Computed values

| Crystal | Space group | Method | Theoretical energy band gap [eV] |
|---|---|---|---|
| cubic Ge₃N₄ | I-43d | revPBE | 1.9 |
| Cd2MnZnTe4 | Cm | DFT-r2SCAN | 1.1 |